Computed values

[r2SCAN with HSE06 band edges] silica with a FeW metal gate (remark: a learned potential made the glass; doubtful): Schottky barrier height for holes = 5.01 eV
[r2SCAN with HSE06 band edges] alumina with a Pb3Cr metal gate (remark: a learned potential made the glass; doubtful): Schottky barrier height for holes = 4.25 eV
[r2SCAN with HSE06 band edges] Tc3Al on amorphous ZrO2 (remark: a learned potential made the glass; doubtful): Schottky barrier height for holes = 3.87 eV
[r2SCAN with HSE06 band edges] hafnium oxide with a Re3Ba metal gate (remark: a learned potential made the glass; doubtful): Schottky barrier height for holes = 4.53 eV